Formula & Space group & Functional & Average volume per atom [Å³ per atom] \\
\hline
FePd2PtNi4 & P4mm & PBE & 12.8 \\